First-principles data

Task: estimate the DFT-LDA result for rocksalt-structured CaO (stress-free, space group Fm-3m, pseudocubic axes a ≤ b ≤ c, single domain at 0 K and fixed strain) (remark: this method missed its lab check).
Answer: a-axis static dielectric constant 14.9, total (electronic + ionic) dielectric constant along b 14.9 and static dielectric constant along c 14.9

Q: What does r2SCAN+rVV10 with its own Born charges and ε∞ give for perovskite NaTaO3 (stress-free, space group Pnma, pseudocubic axes a ≤ b ≤ c, single domain at 0 K and fixed strain) (remark: this method missed its lab check; the soft mode is very sensitive to the pseudopotentials)?
A: The a-axis static dielectric constant is 122, the total (electronic + ionic) dielectric constant along b is 122 and the static dielectric constant along c is 119.

Q: What does r2SCAN+rVV10 with its own Born charges and ε∞ give for rutile TiO$_{2}$ with 2 Ti replaced by In and 1 by W in a supercell of 8 formula units (clamped single-domain crystal at 0 K, lowest-energy atomic arrangement found, optimized at zero stress, space group Imm2, referred to ideal rutile axes a ≤ b) (remark: this method missed its lab check; the cell is polar, so this may be a frozen ferroelectric's response; undoped rutile TiO2 comes out much too soft)?
A: The a-axis static dielectric constant is 98.8, the total (electronic + ionic) dielectric constant along b is 98.8 and the static dielectric constant along c is 53.7.

Task: estimate the r2SCAN+rVV10 with its own Born charges and ε∞ result for perovskite-phase SrTiO$_{3}$ with Ga occupying 1 of the Ti sites and F occupying 1 of the O sites in 4 formula units (lowest-energy configuration found, zero stress, space group Pm, pseudocubic axes a ≤ b ≤ c, single-domain response at 0 K and constant strain) (remark: this method missed its lab check; the cell is polar, so this may be a frozen ferroelectric's response; omits the quantum motion that keeps real SrTiO3 non-polar).
Answer: a-axis static dielectric constant 77.6, total (electronic + ionic) dielectric constant along b 68.1 and static dielectric constant along c 71.4

Q: What does r2SCAN+rVV10 with PBEsol's Born charges and ε∞ give for the RP-type layered perovskite Ca$_{3}$Hf$_{2}$O$_{7}$ (stress-free, space group Cmc21, the ideal Ruddlesden-Popper cell's axes a ≤ b, single domain at 0 K and fixed strain) (remark: not checked against measurements)?
A: The a-axis static dielectric constant is 21.0, the total (electronic + ionic) dielectric constant along b is 21.0 and the static dielectric constant along c is 18.0.

Q: What does r2SCAN+rVV10 with its own Born charges and ε∞ give for a rutile TiO$_{2}$/SnO$_{2}$ (001) superlattice (single-domain P$\bar{4}$21m phase at 0 K, repeating sequence of 2 and 2 cation layers, strain clamped at the stress-free state, undistorted rutile axes with a ≤ b) (remark: this method missed its lab check; undoped rutile TiO2 comes out much too soft)?
A: The a-axis static dielectric constant is 72.5, the total (electronic + ionic) dielectric constant along b is 72.5 and the static dielectric constant along c is 19.7.

Task: estimate the r2SCAN+rVV10 with PBEsol's Born charges and ε∞ result for the RP-type layered perovskite Ca$_{3}$Ti$_{2}$O$_{7}$ (stress-free, space group Cmc21, the ideal Ruddlesden-Popper cell's axes a ≤ b, single domain at 0 K and fixed strain) (remark: this method missed its lab check; the cell is polar, so this may be a frozen ferroelectric's response).
Answer: a-axis static dielectric constant 94.0, total (electronic + ionic) dielectric constant along b 94.0 and static dielectric constant along c 25.8

Task: estimate the r2SCAN+rVV10 with its own Born charges and ε∞ result for the RP-type layered perovskite Ba$_{3}$Hf$_{2}$O$_{7}$ (film with 0% biaxial strain in the (001) plane, I4/mmm symmetry, ideal Ruddlesden-Popper frame with a ≤ b, single-domain state at constant strain and 0 K) (remark: not checked against measurements).
Answer: a-axis static dielectric constant 30.6, total (electronic + ionic) dielectric constant along b 30.6 and static dielectric constant along c 20.2

Q: What does DFT-LDA give for perovskite NdGaO3 (stress-free, space group Pnma, pseudocubic axes a ≤ b ≤ c, single domain at 0 K and fixed strain)?
A: The a-axis static dielectric constant is 18.9, the total (electronic + ionic) dielectric constant along b is 20.0 and the static dielectric constant along c is 20.0.

Task: estimate the GGA-PBEsol result for the RP-type layered perovskite Ca$_{3}$Zr$_{2}$O$_{7}$ (stress-free, space group Cmc21, the ideal Ruddlesden-Popper cell's axes a ≤ b, single domain at 0 K and fixed strain) (remark: not checked against measurements).
Answer: a-axis static dielectric constant 27.3, total (electronic + ionic) dielectric constant along b 27.3 and static dielectric constant along c 22.2

Task: estimate the r2SCAN+rVV10 with PBEsol's Born charges and ε∞ result for perovskite LaInO3 (stress-free, space group Pnma, pseudocubic axes a ≤ b ≤ c, single domain at 0 K and fixed strain).
Answer: a-axis static dielectric constant 27.2, total (electronic + ionic) dielectric constant along b 23.1 and static dielectric constant along c 23.1

Q: What does r2SCAN+rVV10 with its own Born charges and ε∞ give for the perovskite polymorph of LaLuO$_{3}$ (monodomain (001) epilayer at 0 K, 0% equibiaxial strain, Pnma, pseudocubic a ≤ b, fixed-strain boundary conditions) (remark: not checked against measurements)?
A: The a-axis static dielectric constant is 27.0, the total (electronic + ionic) dielectric constant along b is 32.2 and the static dielectric constant along c is 27.0.

Task: estimate the r2SCAN+rVV10 with its own Born charges and ε∞ result for Y-substituted rutile TiO$_{2}$ (8-f.u. supercell, 2 Y_Ti, 1 oxygen vacancy) (most stable of the configurations considered, (110) layer coherent with RuO$_{2}$, sp. gr. Cm, a ≤ b (ideal rutile axes), single domain at 0 K, cell shape and volume fixed) (remark: this method missed its lab check; the rutile cell is partly reconstructed; for one orientation of the dopants; the cell is polar, so this may be a frozen ferroelectric's response; undoped rutile TiO2 comes out much too soft).
Answer: a-axis static dielectric constant 22.4, total (electronic + ionic) dielectric constant along b 29.3 and static dielectric constant along c 47.3

Task: estimate the r2SCAN+rVV10 with PBEsol's Born charges and ε∞ result for the RP-type layered perovskite Ca$_{2}$HfO$_{4}$ (stress-free, space group Pbca, the ideal Ruddlesden-Popper cell's axes a ≤ b, single domain at 0 K and fixed strain).
Answer: a-axis static dielectric constant 19.3, total (electronic + ionic) dielectric constant along b 19.3 and static dielectric constant along c 13.6

Q: What does DFT-LDA give for the perovskite polymorph of YAlO$_{3}$ (Pnma symmetry, zero-stress reference cell, pseudo-cubic basis c ≥ b ≥ a, single domain, fixed-cell response at 0 K)?
A: The a-axis static dielectric constant is 15.8, the total (electronic + ionic) dielectric constant along b is 16.3 and the static dielectric constant along c is 16.3.